Simulation summary

formula  space group  case  functional  remark  result
gaseous BMe2(dmp)⁺  -  doublet, cation of: (3-dimethylaminopropyl)dimethylborane  ωB97X-D3(BJ)  -  Hirshfeld charge on the B atom 0.17 e; Hirshfeld charge on each methyl ligand -0.01 e; Hirshfeld charge on the 3-dimethylaminopropyl ligand 0.84 e; Hirshfeld spin population on the B atom 0.13; Hirshfeld spin population on each methyl ligand 0.05; Hirshfeld spin population on the 3-dimethylaminopropyl ligand 0.77
bare anatase TiO2(101)  -  ordered monolayer of the carboxylic acid C8H8O2 (R-COOH → RCOO* + H*, R = benzyl, H* on a surface anion), 3.45 molecules per nm², 2 per cell  rev-vdW-DF2  -  mean number of bonds to the surface 1.5 per molecule; mean bond length from the molecule's O to the surface's Ti 2.04 Å
RhAl (rhodium aluminide)  #221  vacancy-assisted Ca migration, replacing rhodium, with a rhodium-site vacancy as its partner  r²SCAN  -  Bader charge of Ca (in the lowest state) 1.08 e; magnetic moment of Ca (in the lowest state) 0 μB; relaxation volume (in the lowest state) 8.7 Å³; shortest Ca-Al distance (in the lowest state) 2.73 Å; shortest Ca-Rh distance (in the lowest state) 2.96 Å
a single Nb adatom at a close-packed step of Ir(100)  -  -  r2SCAN+rVV10  this method missed its lab check on barriers  hopping barrier on the upper terrace 1.262 eV; hopping barrier along the step's foot 0.971 eV; barrier for descending the step by a hop, from its upper edge 1.992 eV; Ehrlich-Schwoebel barrier by a hop (descent saddle less terrace saddle) 1.003 eV; barrier for descending the step by exchange, from its upper edge 1.266 eV; Ehrlich-Schwoebel barrier by exchange (descent saddle less terrace saddle) 0.277 eV
SiC (carborundum)  #186  wurtzite phase, under pure shear stress on the (10-10) plane in the [-12-10] direction  r²SCAN  -  distance between the Si-C neighbours that the load stretches most (at 17.5% shear strain) 1.951 Å; distance between the Si-C neighbours that the load stretches most (at 21% shear strain) 1.966 Å; distance between the Si-C neighbours that the load stretches most (at 24.5% shear strain) 1.978 Å; distance between the Si-C neighbours that the load stretches most (at 28% shear strain) 1.988 Å; distance between the Si-C neighbours that the load stretches most (at 31.5% shear strain) 1.994 Å; distance between the Si-C neighbours that the load stretches most (at 35% shear strain) 1.995 Å
gaseous Mo(iPr)Cl5  -  name: pentachloro(isopropyl)molybdenum  G0W0@ωB97X-D3(BJ)//ωB97X-D3(BJ)  not checked against measurements  binding energy of occupied level 7 (counted from the highest, with levels of like energy grouped) 12.3 eV; binding energy of occupied level 8 (counted from the highest, with levels of like energy grouped) 12.7 eV; binding energy of occupied level 9 (counted from the highest, with levels of like energy grouped) 13.2 eV; binding energy of occupied level 10 (counted from the highest, with levels of like energy grouped) 13.4 eV; binding energy of occupied level 11 (counted from the highest, with levels of like energy grouped) 14.0 eV; binding energy of occupied level 12 (counted from the highest, with levels of like energy grouped) 14.7 eV
neutral complex [As(H3SiO4)2(OH)] in water  -  trigonal pyramidal, singlet, ligand bound by 2 O, protonated at O ×6; ligand, in any protonation state: silicate  B3LYP-D4/C-PCM with no outer waters  -  highest harmonic wavenumber 3814 cm-1
hydroxylated tetragonal SrTiO3(001) surface with SrO termination in reconstructed form, carrying OH that bridge two Sr and lattice OH, after 6.6 HF per nm² have adsorbed  -  1.21 nm² surface cell  r2SCAN+rVV10  a rebuilt layer, which a real surface needn't reach; from a provisional projection  mean ICOHP of the intact back bonds to O before the modification (surface Ti bonded to 1 F of the added atoms) -4.83 eV; mean ICOHP of the intact back bonds to O after the modification (surface Ti bonded to 1 F of the added atoms) -4.97 eV
Mg at the coincidence interface of Mo(110) with N-terminated TiN(111)  -  one solute atom per 0.98 nm², matched at 14:13 surface cells, rotated by 0.8°, TiN strained by 0.2% and -2.7%  r²SCAN  not checked against measurements; an idealized interface, with no sites tried inside the TiN  segregation energy from a substitutional site in bulk Mo (negative if bound) (most stable site) -1.18 eV
oxygen vacancy near the interface between HfO2 and Ga-terminated GaAs(001)  -  4.4 Å into the amorphous HfO2 from interface 2, the lower cation-terminated (001) face of GaAs against HfO2, at a site bonded to 3 Hf  HISS  one site in one model; a lower structure may be missing; the same calculation in HSE06 missed its lab check  effective correlation energy U (charge +1) 0.18 eV
gas-phase ligand-exchange reaction Mo(CH3)2F4 + Al(CH3)3 → Mo(CH3)3F3 + Al(CH3)2F  -  -  transition-state theory with Eckart tunneling on ωB97M-V//ωB97X-D3(BJ)  not checked against measurements; a lower saddle may exist; overstated, as the saddle lies below the reactants; the pair may be trapped as a complex  log10 of the reaction probability per collision (100 °C, high-pressure limit) -3.0; log10 of the reaction probability per collision (200 °C, high-pressure limit) -3.8; log10 of the reaction probability per collision (300 °C, high-pressure limit) -4.2; log10 of the reaction probability per collision (400 °C, high-pressure limit) -4.5
wurtzite GaN  P63mc  Al on Ga's site next to Ca on Ga's site, charge 0, spin 1/2, about C1 symmetry, nucleus: Al with 4 N at 1.84 to 1.91 Å, part of the defect, 5.34 Å from the atom with the most spin  HSE06  -  quadrupole coupling eQVzz/h of ²⁷Al -3.81 MHz; field-gradient asymmetry η 0.69; net spin on the atom (in its Voronoi cell) 0.000 electrons
one H2 molecule + free-standing holey graphene (ten-atom vacancy of two fused rings, 8 rim atoms each decorated with a single H)  -  TS geometry for crossing the membrane  r2SCAN+rVV10  -  harmonic wavenumber of the guest with the sheet held still (highest mode) 4391 cm-1; harmonic wavenumber of the guest with the sheet held still (2nd highest mode) 415 cm-1; harmonic wavenumber of the guest with the sheet held still (3rd highest mode) 327 cm-1; harmonic wavenumber of the guest with the sheet held still (4th highest mode) 264 cm-1; harmonic wavenumber of the guest with the sheet held still (5th highest mode) 183 cm-1
gaseous Hf(CF3)(NMe2)3  -  name: tris(dimethylamido)(trifluoromethyl)hafnium  binary-encounter-Bethe (BEB) theory on G0W0 levels//ωB97X-D3(BJ)  not checked against measurements  electron-impact ionization rate coefficient (Maxwellian electrons, kT = 2 eV) 9.8e-16 m³/s; electron-impact ionization rate coefficient (Maxwellian electrons, kT = 3 eV) 7e-15 m³/s; electron-impact ionization rate coefficient (Maxwellian electrons, kT = 5 eV) 4.4e-14 m³/s; electron-impact ionization rate coefficient (Maxwellian electrons, kT = 10 eV) 2.3e-13 m³/s
hafnon (hafnium(IV) silicate)  -  complex of a N substitutional on O and antisite Si on the Hf sublattice, charge -1, atom: O with 2 Si at 1.64 to 1.74 Å and 1 Hf at 2.17 Å, 1.7 Å from the defect  r²SCAN  -  Bader charge of O (ground state) -1.59 e; change in the Bader charge of O (from the perfect crystal) -0.11 e
amorphous oxide with a metal composition of In:Ga:Zn = 2:1:3  -  O atom (bonded to 2 In and 2 Zn at 1.97 to 2.22 Å), undefected host, quenched structure no. 4  r2SCAN with semicore states  such values missed their lab check; a learned potential made the glass  quadrupole coupling C_Q of ¹⁷O -2.13 MHz
SiH3SiH2 adsorbed on the silicon-terminated (112) face of tetragonal MoSi2 already covered with 6.5 bromine atoms per square nanometer  -  surface cell area 1.24 nm²  r2SCAN+rVV10//rev-vdW-DF2  the same calculation in rev-vdW-DF2 missed its lab check on clean surfaces; the surface itself rearranges; the layer rearranges into a higher form than its reference, and a lower one may exist; the layer has a lower arrangement that the search missed  formation energy (against SiH4(g) and H2(g)) -0.14 eV; change in adsorption energy from the clean surface (positive if weaker) 0.82 eV
third transition state in the aqueous cleavage of the Sn-O bond of Sn(OH)3-OGa(OH)2(H2O) (a cluster model of an oxide of In, Ga, Zn or Sn, such as IGZO or ITO) by HF with H3O⁺  -  3 further explicit waters, etchant at 1 mol/L, its parts already together, a path on which the metal first binds the new group; at this point: Sn-O breaks  ωB97M-V/SMD//B3LYP-D4  -  Sn-O Wiberg bond order (bond to the leaving group) 0.06
amorphous In-Zn-O with In:Zn = 1:3  -  O atom (bonded to 4 Zn; 3.04 Å from the defect) at an O vacancy with one H 3.0 Å away (charge -1; as H on metal; the missing O was bonded to 1 In and 3 Zn; the metals nearest to the vacant site are Zn at 1.4 Å, Zn at 1.5 Å, In at 2.1 Å, Zn at 2.5 Å and Zn at 3.2 Å)  LAK on r2SCAN geometries  such values missed their lab check; a learned potential made the glass; it may ionize in a larger cell; metals trap two of the electrons, and in HSE06 such forms are almost never as stable as charge +1  quadrupole coupling C_Q of ¹⁷O -2.19 MHz
cubic BN (F-43m) doped with Se on 3.12% of the N sites (2.7×10²¹ cm⁻³)  -  regularly spaced neutral dopants, constrained to the pristine r2SCAN cell, no SO coupling  LAK on r2SCAN geometries  the same calculation in HSE06 missed its lab check; the Fermi level is uncertain  Fermi level above the valence band edge 5.706 eV
Ru2Al3  #139  interstitial Br diffusion, highest saddle on the diffusion path lying in the (001) plane, nearest neighbours of Br: 5 Al, 1 Ru, host Ru displaced from lattice positions  r²SCAN  -  shortest Br-Al distance 2.23 Å; shortest Br-Ru distance 2.24 Å; distance of Br from the nearest ideal Ru site (a vacated one) 1.23 Å; length of Br's hop 1.15 Å
B occupying a lattice site of Si with additional H near the interface between a film of HfO2 and its Si(001) substrate  -  top interface HfO2/Si(001), no. 1, 3.1 Å on the Si side  r²SCAN  one site in one model; the passivant doesn't stay bonded at the defect; its depth differs with its charge; not checked against measurements  passivation reaction energy (negative if exothermic) exchanging atoms with H2 molecules (Fermi level at mid-gap of Si) 0.23 eV
a bilayer of MoSiGeN4 (N-Ge-N-Mo-N-Si-N from the bottom) on MoSiGeN4 (N-Si-N-Mo-N-Ge-N from the bottom) in AbBcBbA CbBaBbC stacking  -  sites lettered from the bottom, anions in capitals  HSE06-D3(BJ) on r2SCAN+rVV10 geometries  not checked against measurements; sensitive to the layer spacing, which this method didn't relax  energy relative to AbBcBbA BaAcAaB stacking 50.27 meV per unit cell
MgCl2(10-14)  -  ligand transfer Cl* + Hdmae → dmae* + HCl (dmae = 2-dimethylaminoethoxide), which hands dmae to a top Mg atom (originally bonded to 5 Cl), 1.56 nm² surface cell  rev-vdW-DF2//r2SCAN+rVV10  not checked against measurements  adsorption energy before reaction (negative if bound) -1.32 eV; reaction energy (from the separated reactants to the adsorbed products, before desorption) -0.66 eV; reaction energy (from the separated reactants to the separated products, in the surface's lowest form found) -0.67 eV
MgO(100) after 2.8 per nm² O-to-2 F replacements on the bare surface  -  recoil ejection of F from the surface, single trajectory, F bonded to 4 Mg atoms of the slab and 2.01 Å lower than the highest atom, given 17.41 eV of kinetic energy along the outward normal, 1.41 nm² supercell, T = 0 K  r2SCAN molecular dynamics  -  gain in potential energy (at 4.09 fs) 1.04 eV; gain in potential energy (at 8.42 fs) 3.75 eV; gain in potential energy (at 12.45 fs) 5.85 eV; gain in potential energy (at 17.79 fs) 5.45 eV; gain in potential energy (at 24.25 fs) 5.26 eV; gain in potential energy (at 29.97 fs) 6.33 eV
vapor-phase exchange reaction [Mo(N(CH3)2)4] + AlH3 → [MoH(N(CH3)2)3] + AlH2(N(CH3)2)  -  -  r2SCAN-D4//ωB97X-D3(BJ)  not checked against measurements  transition-state enthalpy at 298 K (relative to the separated reactants, singlet path, step 1 of 2) -15.4 kJ/mol
Ga on Hf's site near the interface of amorphous HfO2 on amorphous InGaZn4O7  -  6.0 Å into the amorphous HfO2 from interface 2, at a site bonded to 6 O  HSE06  one site in one model; a metastable level; a charge may be bound only by the small cell; this method missed its lab check  transition level above valence band of amorphous InGaZn4O7 (0/-1) 1.31 eV; transition level below conduction band of amorphous InGaZn4O7 (0/-1) 1.16 eV; transition level above valence band of amorphous HfO2 (0/-1) 1.16 eV; transition level below conduction band of amorphous HfO2 (0/-1) 4.39 eV
Ba3Hf2O7 (Ruddlesden-Popper)  -  (001) film at -2% biaxial strain, space group Ccce, the ideal Ruddlesden-Popper cell's axes a ≤ b  PBEsol on r2SCAN+rVV10 geometries  not checked against measurements; its symmetry isn't settled  mean Born effective charge of Ba along a 2.67 e; mean Born effective charge of Ba along b 2.67 e; mean Born effective charge of Ba along c 2.87 e; mean Born effective charge of Hf along a 5.89 e; mean Born effective charge of Hf along b 5.89 e; mean Born effective charge of Hf along c 5.20 e
Ga2O3 with an amorphous structure  -  Ga atom (bonded to 5 O; 3.25 Å from the defect) at interstitial H (charge -1; as H on metal; nearest metals Ga at 1.6 Å, Ga at 2.5 Å, Ga at 3.0 Å, Ga at 3.2 Å and Ga at 3.3 Å)  r²SCAN  such values missed their lab check; a learned potential made the glass; usually not the lowest form at this charge; includes a lasting rearrangement of the glass  quadrupole coupling C_Q of ⁷¹Ga 14.5 MHz; field-gradient asymmetry η 0.67
amorphous In-Ga-O with In:Ga = 1:2  -  Ga atom (bonded to 5 O; 3.50 Å from the defect) at an O vacancy (charge +2; the missing O was bonded to 3 Ga; nearest metals Ga at 1.9 Å, Ga at 2.2 Å, Ga at 2.6 Å, In at 2.8 Å and Ga at 3.1 Å)  LAK on r2SCAN geometries  such values missed their lab check; a learned potential made the glass; includes a lasting rearrangement of the glass  quadrupole coupling C_Q of ⁷¹Ga 16.6 MHz
ligand-transfer intermediate in the gas-phase reaction Ga(C2H5)2(CH3) + Al(CH3)3 → Ga(C2H5)(CH3)2 + Al(C2H5)(CH3)2  -  spin multiplicity 1, containing both the breaking and the forming bonds  ωB97X-D3(BJ)  -  Ga-C distance (bond that the reaction breaks) 2.18 Å; Ga-C Mayer bond order (bond that the reaction breaks) 0.51; Al-C distance (bond that the reaction breaks) 2.12 Å; Al-C Mayer bond order (bond that the reaction breaks) 0.61; Ga-C distance (bond that the reaction forms) 2.19 Å; Ga-C Mayer bond order (bond that the reaction forms) 0.54
zinc blende SiGe  -  Ni substitutional on Si, an ordered alloy, charge -1, spin 1/2, about Cs symmetry, nucleus: Si with 4 Ge at 2.40 to 2.43 Å, 3.96 Å from the atom with the most spin, mean of 2 alike  HSE06  not the lowest state that a search found; not HSE06's ground state; the isotropic part lacks core polarization  isotropic ²⁹Si hyperfine coupling a 6.93 MHz; axial ²⁹Si hyperfine coupling b (A∥ = a + 2b) 1.73 MHz